Calculations on AgCd₂AlTe₄ (No. 121) with MACE-MPA-0+D3(BJ) (machine-learned potential) yield a GH of 12.11 GPa, a Young's modulus (Voigt–Reuss–Hill average) of 33.10 GPa, a stiffness matrix element C11 of 51.18 GPa, a stiffness matrix element C12 of 36.34 GPa, a stiffness matrix element C13 of 37.70 GPa and a stiffness matrix element C33 of 48.47 GPa.
With HSE12s, we obtain for La₂AuHgSi₂ (No. 187) a calculated VBM–CBM gap of 0.0 eV.